Relaxed structures from a DFT study of interstitial Co in Ga3AlP4 (P-43m)

They can include metastable forms and reference structures, such as a clean host or a free molecule. Learned potentials proposed many of the starting structures, and made any amorphous part.

A periodic cell (Al6CoGa18P24, charge +3, atomic moments summing to 3.2 μB), relaxed in r2SCAN:
49
Lattice="-5.4595 -5.4595 5.4595 -5.4595 5.4595 5.4595 -5.4595 0 -10.9189" pbc="T T T"
P -6.823 1.324 -6.855
Ga -8.197 -2.632 -5.479
Al -5.463 -0.008 -5.46
Ga -8.197 2.619 -5.472
P -9.556 -4.125 -4.122
P -6.815 -1.372 -4.092
P -9.575 1.324 -4.094
Ga -10.871 2.77 -2.796
Ga -10.978 -2.688 -2.689
Ga -8.175 -0.009 -2.736
Ga -2.75 -0.025 -2.739
Ga -5.388 2.661 -2.69
P -9.526 -1.391 -1.391
P -4.109 -1.372 -1.379
P -12.297 1.336 -1.365
P -6.834 1.365 -1.382
P -9.573 4.067 -1.353
Ga -8.181 -2.743 -0.003
Co -13.662 -0.008 -0.018
Al -10.826 -0.01 -0.017
Al -5.471 -0.015 -0.015
Al -0.116 -0.012 -0.009
Ga -8.185 2.707 -0.006
P -9.549 -4.106 1.336
P -12.298 -1.365 1.336
P -6.832 -1.371 1.349
P -6.84 4.099 1.35
P -9.543 1.365 1.372
P -4.103 1.362 1.351
Ga -5.485 -2.74 2.703
Ga -8.185 -0.024 2.713
Ga -2.764 -0.01 2.706
Ga -10.914 2.716 2.722
Ga -5.547 2.66 2.657
Ga -13.643 -0.018 2.822
P -6.851 -4.094 4.06
P -9.557 -1.361 4.082
P -4.127 -1.372 4.063
P -12.273 1.368 4.088
P -6.845 1.356 4.097
P -4.099 4.096 4.097
Ga -8.212 -2.752 5.435
Al -10.93 -0.021 5.444
Al -5.477 -0.011 5.434
Ga -8.218 2.716 5.431
P -6.828 -1.394 6.788
P -9.586 1.368 6.799
P -6.871 4.061 6.827
Ga -8.21 -0.009 8.067

A periodic cell (Al6CoGa18P24, charge -1), relaxed in r2SCAN with forces of up to 0.15 eV/Å left:
49
Lattice="-5.4595 -5.4595 5.4595 -5.4595 5.4595 5.4595 -5.4595 0 -10.9189" pbc="T T T"
Ga -8.164 -0.013 -8.203
P -9.515 -1.377 -6.82
P -6.816 1.353 -6.826
Al -10.89 -0.014 -5.461
Al -5.44 0.002 -5.465
Ga -8.168 -2.726 -5.413
Ga -8.179 2.698 -5.45
P -9.622 -4.057 -4.055
P -12.265 -1.375 -4.109
P -6.8 -1.343 -4.081
P -9.563 1.362 -4.077
P -12.252 4.097 -4.113
Ga -10.913 -2.691 -2.682
Ga -5.452 -2.725 -2.724
Ga -8.183 0.006 -2.722
Ga -2.723 0.012 -2.738
Ga -10.927 2.735 -2.701
P -6.813 -4.082 -1.351
P -4.079 -1.356 -1.363
P -14.961 -1.343 -1.353
P -12.282 1.331 -1.381
P -6.816 1.371 -1.356
P -9.53 4.099 -1.367
P -9.542 -1.335 -1.333
Ga -8.177 -2.715 0.009
Al -16.322 0.023 0.009
Al -10.931 0.019 0.026
Al -5.445 0.007 0.003
Ga -8.177 2.739 0.008
Co -13.482 0.312 0.297
P -9.551 -4.081 1.363
P -12.288 -1.379 1.35
P -6.805 -1.352 1.377
P -9.541 1.376 1.374
P -4.077 1.368 1.364
P -6.809 4.106 1.367
Ga -10.921 -2.703 2.735
Ga -5.441 -2.723 2.741
Ga -13.644 0.038 2.737
Ga -8.171 0.02 2.735
Ga -5.43 2.747 2.745
P -6.803 -4.103 4.088
P -9.532 -1.351 4.098
P -6.798 1.367 4.105
Ga -8.166 -2.738 5.452
Al -10.909 0.009 5.456
Ga -8.169 2.737 5.461
P -9.554 1.379 6.814
Ga -8.169 0.008 8.153

A periodic cell (Al6CoGa18P24, charge -1, atomic moments summing to 1.5 μB), relaxed in r2SCAN with forces of up to 0.12 eV/Å left:
49
Lattice="-5.4595 -5.4595 5.4595 -5.4595 5.4595 5.4595 -5.4595 0 -10.9189" pbc="T T T"
Ga -8.17 -0.008 -8.195
P -6.812 1.363 -6.833
Ga -8.185 -2.697 -5.462
Al -10.912 0 -5.455
Al -5.458 0 -5.466
Ga -8.186 2.72 -5.465
P -9.552 -4.079 -4.087
P -6.815 -1.352 -4.088
P -9.558 1.365 -4.091
P -4.079 1.351 -4.097
Ga -10.92 -2.694 -2.713
Ga -8.202 -0.007 -2.729
Ga -2.709 -0.001 -2.729
Ga -5.449 2.682 -2.713
Ga -10.915 2.762 -2.75
P -6.809 -4.083 -1.368
P -4.084 -1.366 -1.367
P -6.833 1.346 -1.353
P -12.281 1.376 -1.381
P -9.551 4.101 -1.368
P -9.562 -1.35 -1.342
Ga -8.189 -2.734 -0.003
Al -16.338 0.004 -0.007
Co -13.638 -0.004 0.003
Al -10.952 0.003 0.004
Al -5.457 -0.007 -0.002
Ga -8.189 2.724 0
P -12.274 -1.379 1.381
P -6.829 -1.366 1.362
P -4.083 1.347 1.351
P -9.565 1.366 1.358
P -6.812 4.08 1.356
Ga -5.471 -2.725 2.73
Ga -13.637 0.001 2.744
Ga -8.203 0.002 2.723
Ga -10.904 2.734 2.727
Ga -5.467 2.682 2.71
P -6.81 -4.095 4.099
P -9.557 -1.379 4.095
P -4.098 -1.353 4.084
P -6.834 1.349 4.098
P -4.099 4.084 4.073
Ga -8.185 -2.738 5.455
Al -10.915 0 5.456
Ga -8.185 2.725 5.457
P -6.822 -1.359 6.821
P -9.568 1.38 6.823
P -6.812 4.108 6.798
Ga -8.197 0.001 8.164

A periodic cell (Al6CoGa18P24, charge -3), relaxed in r2SCAN:
49
Lattice="-5.4595 -5.4595 5.4595 -5.4595 5.4595 5.4595 -5.4595 0 -10.9189" pbc="T T T"
Ga -8.161 -0.011 -8.192
P -6.818 1.373 -6.832
Ga -8.183 -2.714 -5.464
Al -5.462 0.001 -5.483
Ga -8.184 2.756 -5.467
Al -10.908 0.001 -5.44
P -9.556 -4.054 -4.102
P -12.285 -1.336 -4.075
P -6.815 -1.34 -4.092
P -4.08 1.343 -4.092
P -9.549 1.373 -4.096
Ga -10.911 -2.69 -2.716
Ga -13.65 0.01 -2.69
Ga -8.212 -0.009 -2.732
Ga -2.704 -0.002 -2.729
Ga -5.465 2.682 -2.716
Ga -10.922 2.763 -2.748
P -4.083 -1.384 -1.366
P -12.274 1.398 -1.369
P -9.547 4.125 -1.392
P -9.571 -1.337 -1.332
P -6.83 1.337 -1.346
Ga -8.195 -2.746 -0.008
Al -16.299 0.008 -0.004
Co -13.634 0.004 0.005
Al -10.987 0.006 0.002
Al -5.455 -0.013 -0.003
Ga -8.204 2.722 -0.017
P -1.343 -1.338 1.33
P -4.087 1.338 1.347
P -6.816 4.059 1.346
P -12.268 -1.39 1.37
P -6.827 -1.382 1.358
P -9.572 1.363 1.356
Ga -5.466 -2.735 2.734
Ga -13.64 0.011 2.674
Ga -8.206 0.001 2.723
Ga -10.915 2.725 2.726
Ga -5.453 2.683 2.716
P -6.805 -4.099 4.107
P -9.554 -1.398 4.102
P -4.1 -1.343 4.088
P -6.837 1.341 4.094
P -12.278 1.364 4.085
P -4.101 4.072 4.085
Ga -8.174 -2.739 5.472
Al -10.916 0 5.456
Ga -8.181 2.713 5.465
P -9.564 1.367 6.832

A periodic cell (Al6CoGa18P24, charge -2, atomic moments summing to 0.4 μB), relaxed in r2SCAN with forces of up to 0.19 eV/Å left:
49
Lattice="-5.4595 -5.4595 5.4595 -5.4595 5.4595 5.4595 -5.4595 0 -10.9189" pbc="T T T"
P -6.842 1.385 -6.845
Ga -8.215 -2.714 -5.481
Al -5.467 0.011 -5.492
Ga -8.203 2.756 -5.463
P -9.589 -4.064 -4.119
P -6.861 -1.319 -4.133
P -9.579 1.374 -4.111
P -4.103 1.36 -4.124
Ga -10.95 -2.699 -2.754
Ga -5.511 -2.697 -2.773
Ga -2.733 -0.003 -2.774
Ga -10.939 2.745 -2.752
Ga -5.487 2.711 -2.76
Ga -8.214 0.015 -2.733
P -4.114 -1.352 -1.407
P -9.619 -1.307 -1.377
P -12.31 1.39 -1.387
P -6.852 1.37 -1.365
P -9.565 4.126 -1.409
P -6.886 -4.035 -1.329
Ga -8.254 -2.663 -0.018
Al -5.483 -0.004 -0.034
Al -10.957 0.052 0.023
Ga -8.219 2.772 -0.019
P -6.833 -1.358 1.342
P -1.382 -1.351 1.332
P -9.533 1.373 1.345
P -4.117 1.366 1.338
P -6.808 4.119 1.323
P -12.279 -1.358 1.365
Co -11.181 0.33 2.537
Ga -5.474 -2.738 2.693
Ga -8.188 0.024 2.695
Ga -2.744 0.024 2.708
Ga -13.66 0.053 2.696
Ga -5.471 2.739 2.7
P -9.595 -1.333 4.023
P -6.84 -4.087 4.066
P -4.122 -1.356 4.065
P -6.831 1.39 4.084
Al -5.477 -5.433 5.433
Ga -8.234 -2.722 5.409
Al -10.952 0.038 5.371
Al -5.476 0.019 5.442
Ga -8.215 2.742 5.428
P -6.855 -1.356 6.783
P -9.573 1.368 6.781
Ga -8.206 0.026 8.161
P -9.571 -1.351 9.531

A periodic cell (Al6CoGa18P24, atomic moments summing to 1.1 μB), relaxed in r2SCAN with forces of up to 0.13 eV/Å left:
49
Lattice="-5.4595 -5.4595 5.4595 -5.4595 5.4595 5.4595 -5.4595 0 -10.9189" pbc="T T T"
Ga -8.182 -0.006 -8.194
P -6.819 1.361 -6.828
Ga -8.186 -2.711 -5.462
Al -5.458 -0.001 -5.459
Ga -8.186 2.714 -5.463
P -9.555 -4.094 -4.087
P -12.275 -1.372 -4.101
P -6.817 -1.367 -4.091
P -9.555 1.363 -4.094
Ga -10.919 -2.72 -2.714
Ga -8.192 -0.005 -2.731
Ga -2.721 0 -2.728
Ga -10.916 2.739 -2.746
Ga -5.445 2.705 -2.718
P -6.813 -4.085 -1.368
P -9.557 -1.358 -1.357
P -4.088 -1.363 -1.365
P -12.277 1.363 -1.378
P -6.829 1.356 -1.361
P -9.558 4.088 -1.364
Ga -8.188 -2.726 -0.006
Al -16.359 0.002 -0.009
Co -13.638 0.015 -0.003
Al -10.934 0.001 0.005
Al -5.457 -0.005 -0.001
Ga -8.187 2.729 0
P -9.544 -4.1 1.358
P -12.276 -1.373 1.38
P -6.825 -1.363 1.362
P -9.556 1.366 1.36
P -4.084 1.357 1.357
P -6.822 4.098 1.361
Ga -5.466 -2.727 2.729
Ga -8.192 0.001 2.722
Ga -10.906 2.733 2.727
Ga -5.468 2.705 2.715
Ga -13.639 -0.004 2.757
P -6.817 -4.094 4.095
P -9.55 -1.361 4.093
P -4.096 -1.366 4.087
P -6.828 1.358 4.098
P -4.096 4.09 4.076
Ga -8.186 -2.73 5.454
Al -10.916 -0.001 5.457
Al -5.455 0 5.456
Ga -8.184 2.733 5.46
P -9.561 1.375 6.823
P -6.815 4.101 6.812
Ga -8.193 -0.004 8.155

A periodic cell (Al6CoGa18P24, charge +2, atomic moments summing to 2.6 μB), relaxed in r2SCAN:
49
Lattice="-5.4595 -5.4595 5.4595 -5.4595 5.4595 5.4595 -5.4595 0 -10.9189" pbc="T T T"
P -6.835 1.335 -6.844
Ga -8.196 -2.657 -5.472
Al -5.466 -0.006 -5.463
Ga -8.206 2.642 -5.467
P -9.568 -4.105 -4.111
P -6.812 -1.372 -4.097
P -9.575 1.329 -4.096
P -4.085 1.345 -4.123
Ga -10.878 2.759 -2.779
Ga -10.985 -2.709 -2.712
Ga -8.182 -0.015 -2.742
Ga -2.743 -0.022 -2.738
Ga -5.389 2.666 -2.703
P -9.539 -1.4 -1.396
P -4.107 -1.374 -1.378
P -12.281 1.348 -1.379
P -6.834 1.36 -1.387
P -9.562 4.079 -1.358
Ga -8.183 -2.742 -0.004
Co -13.664 -0.018 -0.001
Al -10.838 -0.01 -0.02
Al -5.47 -0.013 -0.018
Al -0.106 -0.023 -0.024
Ga -8.183 2.711 -0.008
P -12.277 -1.375 1.348
P -6.83 -1.372 1.348
P -4.103 1.354 1.349
P -6.837 4.097 1.348
P -1.404 -1.392 1.372
P -9.544 1.362 1.362
Ga -5.482 -2.742 2.707
Ga -8.188 -0.018 2.71
Ga -2.762 -0.013 2.717
Ga -10.912 2.717 2.719
Ga -5.532 2.667 2.663
Ga -13.634 -0.016 2.799
P -6.852 -4.092 4.068
P -9.557 -1.359 4.081
P -4.125 -1.376 4.07
P -12.273 1.37 4.089
P -6.842 1.352 4.092
P -4.129 4.089 4.088
Ga -8.217 -2.748 5.433
Al -10.928 -0.016 5.444
Al -5.477 -0.012 5.436
Ga -8.211 2.717 5.435
P -6.843 -1.385 6.789
P -9.579 1.366 6.803
Ga -8.206 -0.005 8.097

A periodic cell (Al6CoGa18P24, charge +4, atomic moments summing to 3.8 μB), relaxed in r2SCAN:
49
Lattice="-5.4595 -5.4595 5.4595 -5.4595 5.4595 5.4595 -5.4595 0 -10.9189" pbc="T T T"
P -6.823 1.317 -6.858
Ga -8.197 -2.604 -5.475
Al -5.466 -0.002 -5.453
Ga -8.197 2.602 -5.475
P -9.541 -4.139 -4.127
P -6.809 -1.373 -4.082
P -9.577 1.32 -4.089
Ga -10.862 2.781 -2.806
Ga -10.987 -2.685 -2.683
Ga -8.174 -0.005 -2.735
Ga -2.758 -0.021 -2.735
Ga -5.37 2.655 -2.669
P -15.002 -1.365 -1.352
P -9.518 -1.4 -1.398
P -4.113 -1.368 -1.379
P -12.316 1.326 -1.36
P -6.838 1.37 -1.385
P -9.582 4.059 -1.339
Ga -8.178 -2.744 0.008
Co -13.657 0.016 -0.018
Al -10.806 -0.026 -0.007
Al -5.47 -0.008 -0.015
Al -0.134 -0.027 -0.022
Ga -8.182 2.704 0.001
P -9.551 -4.102 1.336
P -12.318 -1.364 1.328
P -6.827 -1.367 1.348
P -6.847 4.109 1.35
P -1.42 -1.405 1.373
P -9.548 1.367 1.375
P -4.099 1.372 1.354
Ga -5.564 2.658 2.639
Ga -5.484 -2.74 2.699
Ga -8.178 -0.02 2.709
Ga -2.768 -0.005 2.703
Ga -10.915 2.716 2.728
Ga -13.646 -0.03 2.845
P -6.845 -4.091 4.056
P -4.129 -1.374 4.054
P -9.552 -1.349 4.082
P -12.273 1.37 4.093
P -6.843 1.36 4.096
Ga -8.214 -2.754 5.425
Al -10.929 -0.024 5.446
Al -5.472 -0.005 5.426
Ga -8.222 2.716 5.42
P -6.816 -1.403 6.773
P -9.584 1.371 6.799
Ga -8.208 -0.031 8.044

A periodic cell (Al6CoGa18P24, charge +2, atomic moments summing to 2.6 μB), relaxed in r2SCAN:
49
Lattice="-5.4595 -5.4595 5.4595 -5.4595 5.4595 5.4595 -5.4595 0 -10.9189" pbc="T T T"
P -6.798 1.338 -6.855
Al -5.445 -0.035 -5.496
Ga -8.162 2.694 -5.496
Ga -8.155 -2.79 -5.397
P -9.518 1.304 -4.153
P -9.558 -4.143 -4.107
P -6.801 -1.387 -4.12
P -4.096 1.335 -4.136
Ga -10.907 -2.756 -2.755
Ga -8.166 -0.036 -2.754
Ga -2.743 -0.031 -2.779
Ga -10.791 2.697 -2.775
Ga -5.454 2.693 -2.773
P -9.541 -1.394 -1.415
P -4.108 -1.389 -1.413
P -12.268 1.34 -1.415
P -6.812 1.337 -1.406
P -9.522 4.072 -1.386
Ga -8.201 -2.769 -0.041
Al -10.864 -0.06 -0.013
Al -5.464 -0.031 -0.044
Ga -8.163 2.691 -0.038
P -12.275 -1.392 1.317
P -6.848 -1.379 1.31
P -4.105 1.337 1.316
P -9.544 1.35 1.321
P -6.821 4.07 1.339
Ga -5.58 -2.796 2.655
Co -2.812 -2.748 2.745
Ga -13.62 -0.042 2.698
Ga -8.21 -0.034 2.683
Ga -2.709 0.053 2.68
Ga -10.911 2.683 2.691
Ga -5.463 2.698 2.678
P -9.552 -1.397 4.049
P -6.817 1.317 4.034
P -6.848 -4.146 4.08
P -4.1 -1.39 4.065
P -12.282 1.346 4.059
P -4.107 4.031 4.076
Ga -8.18 2.704 5.329
Ga -8.208 -2.755 5.417
Al -10.955 -0.069 5.378
Al -5.504 -0.014 5.456
P -6.824 -1.42 6.787
P -9.564 1.333 6.784
P -6.81 4.037 6.793
Ga -8.194 -0.117 8.169
Al -10.89 -0.017 10.864

A periodic cell (Al6CoGa18P24, charge +2, atomic moments summing to 2.6 μB), relaxed in r2SCAN with forces of up to 0.39 eV/Å left:
49
Lattice="-5.4595 -5.4595 5.4595 -5.4595 5.4595 5.4595 -5.4595 0 -10.9189" pbc="T T T"
P -6.79 1.377 -6.844
Ga -8.069 2.757 -5.472
Ga -8.21 -2.699 -5.449
Al -5.447 0.028 -5.444
Co -10.721 2.797 -5.409
P -9.551 -4.079 -4.096
P -6.818 -1.354 -4.115
P -9.55 1.37 -4.066
Ga -13.587 0.09 -2.769
Ga -10.895 -2.699 -2.742
Ga -5.473 -2.716 -2.74
Ga -8.101 -0.034 -2.681
Ga -2.746 0.025 -2.739
Ga -10.915 2.76 -2.639
P -6.825 -4.064 -1.369
P -9.551 -1.339 -1.37
P -4.129 -1.329 -1.392
P -6.816 1.416 -1.37
P -9.546 4.146 -1.36
P -12.292 1.395 -1.329
Ga -8.19 -2.712 -0.003
Al -10.895 0.026 0.002
Al -5.474 0.025 -0.014
Ga -8.205 2.746 -0.015
P -1.386 -1.355 1.346
P -4.092 1.376 1.343
P -6.861 4.128 1.339
P -9.553 -4.061 1.365
P -12.27 -1.318 1.373
P -6.821 -1.337 1.353
P -9.549 1.402 1.367
Ga -5.476 2.763 2.625
Ga -10.899 -2.697 2.721
Ga -5.484 -2.694 2.726
Ga -13.644 0.038 2.734
Ga -8.215 -0.007 2.691
Ga -2.773 0.062 2.771
P -6.85 -4.055 4.071
P -9.553 -1.327 4.103
P -4.099 -1.349 4.089
P -6.827 1.431 4.124
Ga -8.199 -2.702 5.447
Ga -8.308 2.758 5.45
Al -5.496 -5.37 5.458
Al -10.938 0.022 5.453
Al -5.487 -0.03 5.456
P -6.839 -1.362 6.837
P -9.591 1.38 6.841
P -9.564 -1.34 9.5

A periodic cell (Al6CoGa18P24, charge +1, atomic moments summing to 1.9 μB), relaxed in r2SCAN with forces of up to 0.12 eV/Å left:
49
Lattice="-5.4595 -5.4595 5.4595 -5.4595 5.4595 5.4595 -5.4595 0 -10.9189" pbc="T T T"
P -9.569 -1.337 -6.805
P -6.819 1.383 -6.819
Ga -8.214 2.745 -5.458
Ga -8.217 -2.708 -5.443
Al -5.539 -0.03 -5.39
P -9.583 -4.08 -4.07
P -9.572 1.395 -4.075
P -6.873 -1.368 -4.05
Ga -11.016 -2.63 -2.798
Ga -5.475 -2.708 -2.712
Ga -8.213 0.028 -2.712
Ga -2.733 0.006 -2.727
Ga -10.949 2.768 -2.726
P -6.855 -4.076 -1.351
Co -9.562 -4.047 -1.386
P -9.575 -1.356 -1.351
P -4.118 -1.335 -1.357
P -12.308 1.396 -1.354
P -6.845 1.393 -1.355
P -9.578 4.146 -1.348
Al -10.934 0.038 0
Al -5.461 0.046 0.007
Al -0.036 0.014 0.012
Ga -8.194 2.769 0.019
Ga -8.129 -2.633 0.084
P -9.563 -4.079 1.349
P -12.269 -1.374 1.335
P -6.805 -1.296 1.414
P -1.39 -1.348 1.368
P -9.575 1.398 1.369
P -4.103 1.395 1.388
P -6.83 4.116 1.378
Ga -10.93 -2.719 2.735
Ga -13.599 -0.051 2.672
Ga -2.739 0.006 2.73
Ga -5.476 2.753 2.744
Ga -5.466 -2.71 2.755
Ga -8.217 0.046 2.75
P -6.848 -4.065 4.1
P -9.58 -1.338 4.09
P -6.846 1.402 4.106
Ga -8.228 -2.712 5.453
Al -10.94 0.016 5.477
Al -5.471 0.047 5.459
Ga -8.215 2.756 5.466
P -6.886 -1.297 6.792
P -9.581 1.398 6.83
Ga -8.227 0.041 8.205
P -9.572 -1.339 9.568

A periodic cell (Al6CoGa18P24, atomic moments summing to 1.1 μB), relaxed in r2SCAN with forces of up to 0.12 eV/Å left:
49
Lattice="-5.4595 -5.4595 5.4595 -5.4595 5.4595 5.4595 -5.4595 0 -10.9189" pbc="T T T"
P -9.531 -1.364 -6.828
P -6.812 1.358 -6.839
Ga -8.172 -2.739 -5.469
Al -10.902 -0.006 -5.466
Al -5.446 -0.003 -5.473
Ga -8.176 2.715 -5.47
P -9.549 -4.094 -4.116
P -12.267 -1.373 -4.109
P -6.814 -1.361 -4.111
P -9.539 1.357 -4.099
P -4.085 1.354 -4.103
P -12.258 4.096 -4.101
Ga -2.719 -0.014 -2.75
Ga -10.907 -2.737 -2.741
Ga -13.625 -0.024 -2.727
Ga -8.179 -0.013 -2.736
Ga -10.906 2.72 -2.738
Ga -5.45 2.714 -2.731
P -9.548 -1.37 -1.373
P -4.083 -1.397 -1.37
P -6.812 1.343 -1.371
P -12.266 1.359 -1.371
P -9.542 4.084 -1.371
Ga -8.197 -2.74 -0.015
Co -5.577 -2.734 -0.001
Al -10.908 -0.008 -0.005
Al -5.448 -0.022 -0.002
Ga -8.168 2.719 -0.014
P -9.528 1.348 1.35
P -12.267 -1.384 1.353
P -6.823 -1.362 1.379
P -4.076 1.349 1.352
P -6.81 4.089 1.351
Ga -13.661 -0.029 2.694
Ga -8.198 -0.008 2.75
Ga -2.715 -0.008 2.716
Ga -10.918 2.71 2.676
Ga -5.445 2.718 2.708
Ga -5.442 -2.738 2.757
P -6.82 -4.112 4.087
P -9.553 -1.377 4.099
P -12.287 1.341 4.052
P -6.801 1.353 4.082
P -4.085 4.077 4.084
Al -10.913 0.013 5.448
Ga -8.179 -2.74 5.452
Ga -8.14 2.721 5.456
P -9.532 1.364 6.822
Al -10.902 -0.006 10.902

A periodic cell (Al6CoGa18P24, atomic moments summing to 1 μB), relaxed in r2SCAN with forces of up to 0.11 eV/Å left:
49
Lattice="-5.4595 -5.4595 5.4595 -5.4595 5.4595 5.4595 -5.4595 0 -10.9189" pbc="T T T"
P -9.536 -1.362 -6.83
P -6.823 1.359 -6.848
Ga -8.182 -2.737 -5.469
Al -10.901 0.002 -5.467
Al -5.47 0.001 -5.466
Ga -8.173 2.719 -5.472
P -9.554 -4.094 -4.112
P -12.261 -1.36 -4.096
P -6.819 -1.38 -4.108
P -9.54 1.367 -4.107
P -4.139 1.384 -4.12
P -12.27 4.097 -4.106
Ga -8.176 -0.008 -2.752
Ga -10.904 -2.736 -2.733
Ga -13.621 0.012 -2.741
Ga -2.692 -0.001 -2.695
Ga -10.905 2.731 -2.738
P -9.539 -1.36 -1.378
P -4.078 -1.362 -1.36
P -14.984 -1.339 -1.361
P -12.269 1.368 -1.369
P -6.813 1.353 -1.384
P -9.535 4.112 -1.371
Ga -8.15 -2.653 0.015
Al -10.908 -0.006 -0.013
Al -5.446 0.015 -0.006
Ga -8.182 2.699 -0.02
Co -7.859 -5.106 0.358
P -12.265 -1.38 1.339
P -6.79 -1.335 1.382
P -9.549 1.355 1.358
P -4.075 1.374 1.353
P -6.807 4.031 1.357
Ga -10.912 -2.71 2.746
Ga -5.44 -2.73 2.723
Ga -13.632 -0.004 2.68
Ga -8.173 0.016 2.73
Ga -2.721 -0.004 2.713
Ga -10.886 2.744 2.719
Ga -5.401 2.734 2.757
P -12.293 1.366 4.05
P -6.807 -4.079 4.096
P -9.534 -1.355 4.093
P -6.804 1.375 4.091
Al -5.455 -5.45 5.454
Ga -8.171 -2.715 5.461
Al -10.896 0.004 5.467
Ga -8.167 2.734 5.455
P -9.534 1.37 6.819

A periodic cell (Al6CoGa18P24, charge -1), relaxed in r2SCAN with forces of up to 0.10 eV/Å left:
49
Lattice="-5.4595 -5.4595 5.4595 -5.4595 5.4595 5.4595 -5.4595 0 -10.9189" pbc="T T T"
P -6.853 1.332 -6.816
Ga -8.198 -2.789 -5.457
Al -5.45 -0.01 -5.484
Ga -8.245 2.673 -5.48
P -9.563 -4.153 -4.089
P -6.811 -1.405 -4.137
P -9.58 1.305 -4.095
P -4.096 1.289 -4.078
Ga -8.175 -0.059 -2.765
Ga -5.462 2.67 -2.751
Ga -10.919 -2.782 -2.715
Ga -2.733 -0.061 -2.728
Ga -10.937 2.665 -2.722
P -9.536 -1.386 -1.406
P -4.118 -1.425 -1.369
P -12.298 1.297 -1.358
P -6.841 1.318 -1.379
P -9.58 4.05 -1.374
Co -10.757 -2.812 -0.078
Ga -8.219 -2.795 -0.022
Al -10.919 -0.104 -0.023
Al -5.485 -0.05 -0.013
Ga -8.226 2.667 -0.017
P -12.303 -1.455 1.327
P -6.848 -1.424 1.346
P -6.846 4.032 1.342
P -9.579 1.296 1.35
P -4.113 1.312 1.351
Ga -5.477 -2.772 2.722
Ga -13.645 -0.077 2.714
Ga -8.201 -0.05 2.713
Ga -2.728 -0.048 2.723
Ga -10.938 2.677 2.705
Ga -5.478 2.678 2.711
P -6.836 -4.136 4.096
P -9.569 -1.411 4.075
P -4.106 -1.42 4.093
P -12.297 1.312 4.078
P -6.837 1.313 4.088
P -4.126 4.057 4.075
Al -10.939 -0.053 5.443
Ga -8.209 -2.773 5.453
Al -5.478 -0.06 5.459
Ga -8.21 2.673 5.453
Al -5.473 5.418 5.46
P -6.838 -1.423 6.829
P -9.577 1.31 6.819
P -6.831 4.032 6.814
Ga -8.199 -0.047 8.183

A periodic cell (Al6CoGa18P24, charge +2, atomic moments summing to 2.6 μB), relaxed in r2SCAN with forces of up to 0.15 eV/Å left:
49
Lattice="-5.4595 -5.4595 5.4595 -5.4595 5.4595 5.4595 -5.4595 0 -10.9189" pbc="T T T"
P -6.85 -1.33 -9.525
P -9.576 -1.364 -6.8
P -6.813 1.366 -6.823
P -9.558 4.099 -6.784
Al -10.92 -5.357 -5.448
Ga -8.203 -2.707 -5.429
Al -10.935 -0.045 -5.42
Al -5.463 0.016 -5.431
Ga -8.098 2.743 -5.432
P -9.545 -4.071 -4.062
P -12.312 -1.375 -4.059
P -6.83 -1.351 -4.087
P -9.558 1.389 -4.084
P -4.112 1.384 -4.072
Ga -10.915 -2.714 -2.711
Ga -5.489 -2.721 -2.707
Ga -13.619 0.049 -2.739
Ga -8.147 -0.034 -2.667
Ga -2.761 0.022 -2.709
Ga -10.896 2.727 -2.627
P -4.139 -1.331 -1.354
P -6.847 -4.072 -1.344
P -9.572 -1.349 -1.343
P -12.303 1.379 -1.325
P -6.841 1.398 -1.346
P -9.549 4.125 -1.334
Ga -8.207 -2.721 0.022
Al -10.916 0.019 0.027
Al -5.497 0.022 0.021
Ga -8.203 2.74 0.024
P -6.837 -1.354 1.38
P -12.276 -1.332 1.399
P -9.568 1.397 1.392
P -4.117 1.378 1.38
P -6.862 4.127 1.384
Ga -10.926 -2.718 2.747
Ga -8.264 -0.049 2.699
Ga -5.478 2.769 2.68
Ga -5.5 -2.707 2.76
Ga -13.651 0.017 2.754
Ga -2.802 0.049 2.795
P -6.864 -4.07 4.11
P -9.582 -1.351 4.133
P -6.862 1.373 4.115
Ga -8.328 2.708 5.443
Ga -8.216 -2.712 5.478
Al -10.953 0.02 5.475
Co -5.597 2.784 5.512
P -9.604 1.368 6.875

A periodic cell (Al6CoGa18P24, charge +2, atomic moments summing to 2.6 μB), relaxed in r2SCAN with forces of up to 0.12 eV/Å left:
49
Lattice="-5.4595 -5.4595 5.4595 -5.4595 5.4595 5.4595 -5.4595 0 -10.9189" pbc="T T T"
P -6.829 1.33 -6.84
Ga -8.219 -2.747 -5.454
Ga -8.195 2.713 -5.544
Al -5.516 0.004 -5.415
P -9.579 -4.114 -4.1
P -12.29 -1.383 -4.078
P -6.833 -1.41 -4.088
P -9.572 1.341 -4.089
P -4.074 1.321 -4.103
Ga -11.052 2.67 -2.755
Ga -10.931 -2.751 -2.734
Ga -8.203 -0.107 -2.707
Ga -2.726 -0.024 -2.707
Co -8.298 2.72 -2.648
P -4.094 -1.388 -1.365
P -6.823 1.353 -1.362
P -9.579 -1.413 -1.339
P -12.322 1.324 -1.334
P -9.578 4.083 -1.347
Ga -8.179 -2.751 0.01
Al -5.42 -0.05 0.035
Al -10.908 -0.009 -0.01
Ga -8.172 2.681 0.114
P -12.288 -1.409 1.38
P -6.832 -1.38 1.367
P -1.4 -1.373 1.358
P -9.575 1.324 1.395
P -4.099 1.357 1.373
P -6.817 4.089 1.385
Ga -5.466 -2.755 2.733
Ga -10.813 -2.747 2.727
Ga -8.179 -0.028 2.745
Ga -2.759 -0.027 2.731
Ga -13.638 0.067 2.724
Ga -10.919 2.713 2.749
Ga -5.465 2.7 2.735
P -6.83 -4.109 4.099
P -9.539 -1.377 4.118
P -4.103 -1.389 4.097
P -12.27 1.351 4.114
P -6.832 1.357 4.101
P -4.12 4.083 4.093
Al -5.507 -0.057 5.423
Ga -8.183 -2.758 5.469
Al -10.914 -0.022 5.471
Ga -8.21 2.695 5.465
Al -5.481 5.438 5.459
P -9.565 1.344 6.834
Ga -8.209 -0.026 8.184
